r2SCAN on HSE06 geometries run on bixbyite indium sesquioxide (space group Ia3̄, #206), O–Ti complex (Oᵢ–Ti(In)), charge +2, spin 1/2, on the In site with 6 O at a mean 2.19 Å, about C1 symmetry, nucleus: Ti with 7 O at 1.91 to 2.13 Å, part of the defect, 2.13 Å from the atom with the most spin (remark: not checked against measurements) finished: quadrupole coupling eQVzz/h of ⁴⁷Ti = 23.8 MHz
PBEsol on HSE06 geometries run on tetragonal SrTiO3 (space group I4/mcm), Mn on Ti's site, charge -1, spin 2, about C1 symmetry, nucleus: Ti with 6 O at 1.83 to 2.04 Å, 3.91 Å from the atom with the most spin (remark: not checked against measurements; some of the distortion may be the host's own) finished: quadrupole coupling eQVzz/h of ⁴⁷Ti = -26.3 MHz
hybrid DFT (HSE06) run on baddeleyite (zirconium oxide), Ti on the Zr site (Ti(Zr)), charge -1, spin 1/2, about C1 symmetry, nucleus: Ti with 7 O at 2.03 to 2.34 Å, part of the defect and with the most spin (remark: not checked against measurements) finished: quadrupole coupling eQVzz/h of ⁴⁷Ti = 63.3 MHz, field-gradient asymmetry η = 0.74
r2SCAN on HSE06 geometries run on rutile TiO2 (space group P42/mnm), Cr on Ti's site, charge 0, spin 1, about C2 symmetry, nucleus: Ti with 6 O at 1.92 to 2.05 Å, 3.52 Å from the atom with the most spin, mean of 4 alike (remark: not checked against measurements) finished: quadrupole coupling eQVzz/h of ⁴⁷Ti = -18.4 MHz
DD-PBE0 on HSE06 geometries run on hafnium orthosilicate (space group I4₁/amd, #141), Ti on the Hf site (Ti(Hf)), charge -1, spin 1/2, about D2d symmetry, nucleus: Ti with 8 O at 2.12 to 2.27 Å, part of the defect and with the most spin (remark: not checked against measurements) finished: quadrupole coupling eQVzz/h of ⁴⁷Ti = 81.3 MHz
DD-PBE0 on HSE06 geometries run on beta-Ga2O3 (space group C2/m), Ti on Ga's site, charge 0, spin 1/2, on the Ga site with 6 O at a mean 2.00 Å, about Cs symmetry, nucleus: Ti with 6 O at 1.96 to 2.14 Å, part of the defect and with the most spin (remark: not checked against measurements) finished: quadrupole coupling eQVzz/h of ⁴⁷Ti = 39.2 MHz
r2SCAN on HSE06 geometries run on hafnium dioxide (space group Pca2₁, #29), Ti on the Hf site (Ti(Hf)), charge +1, spin 1/2, about C1 symmetry, nucleus: Ti with 7 O at 1.89 to 2.26 Å, part of the defect, 2.14 Å from the atom with the most spin (remark: not checked against measurements; a lower, rearranged state exists; the electron may be partly the host's own) finished: quadrupole coupling eQVzz/h of ⁴⁷Ti = 30.9 MHz
r2SCAN on HSE06 geometries run on beta-trisilicon tetranitride, Ti–B complex (Ti(Si)–B(Si)), charge 0, spin 1/2, about Cs symmetry, nucleus: Ti with 4 N at 1.86 to 1.96 Å, part of the defect, 1.96 Å from the atom with the most spin (remark: not checked against measurements) finished: quadrupole coupling eQVzz/h of ⁴⁷Ti = 21.2 MHz
hybrid DFT (HSE06) run on ordered Hf₀.₅Zr₀.₅O₂ (space group Pc, #7), Ti–Ga complex (Ti(Hf)–Ga(Hf)), polar orthorhombic phase, Hf and Zr in alternate (001) planes, charge 0, spin 1/2, about C1 symmetry, nucleus: Ti with 7 O at 1.85 to 2.38 Å, part of the defect, 1.85 Å from the atom with the most spin (remark: not checked against measurements; a lower, rearranged state exists; the sign means little, as η is near 1) finished: quadrupole coupling eQVzz/h of ⁴⁷Ti = -41.3 MHz, field-gradient asymmetry η = 0.98
hybrid DFT (HSE06) run on rock-salt magnesia, Ti–Ga complex (Ti(Mg)–Ga(Mg)), charge 0, spin 1/2, about C2v symmetry, nucleus: Ti with 6 O at 2.05 to 2.34 Å, part of the defect and with the most spin (remark: not checked against measurements; this charge is never the stable one) finished: quadrupole coupling eQVzz/h of ⁴⁷Ti = 30.1 MHz, field-gradient asymmetry η = 0.11
PBEsol on HSE06 geometries run on wurtzite aluminium nitride (space group P6₃mc, #186), Ti–Li complex (Ti(Al)–Li(Al)), charge -2, spin 1/2, about Cs symmetry, nucleus: Ti with 4 N at 1.86 to 2.16 Å, part of the defect and with the most spin (remark: not checked against measurements) finished: quadrupole coupling eQVzz/h of ⁴⁷Ti = 26.4 MHz